DFT results

Cd$_{3}$MnTe$_{4}$ (R3m, rhombohedral) by HSE → total magnetic moment per atom 0.62 Bohr magnetons per atom
B2 NiMn (Pm-3m), +1% uniaxial strain along [001] by GGA-PBEsol → total magnetic moment per atom 2.14 Bohr magnetons per atom
Mn$_{2}$CoMg (F-43m, cubic) by r²SCAN (remark: not the ground state) → total magnetic moment per atom 2.15 Bohr magnetons per atom
Fe$_{2}$NiB (Pnma, orthorhombic), under +1.5% shear between [001] and [100] by GGA-PBEsol → total magnetic moment per atom 0.96 Bohr magnetons per atom
MnPtSeS$_{3}$ (Cm, monoclinic) by rev-vdW-DF2 → total magnetic moment per atom 0.46 Bohr magnetons per atom
Mo3Se4 (R-3m) by PBEsol+SOC (remark: not the ground state; doubtful: a missing or small moment may come from starting with too little spin, or none) → total magnetic moment per atom 0.23 Bohr magnetons per atom
Co$_{6}$ZnGe (P4/mmm, tetragonal), FM state by mTASK → total magnetic moment per atom 1.36 Bohr magnetons per atom
Cu2RhBr6 (R-3) by r2SCAN+D3(BJ) → total magnetic moment per atom 0.11 Bohr magnetons per atom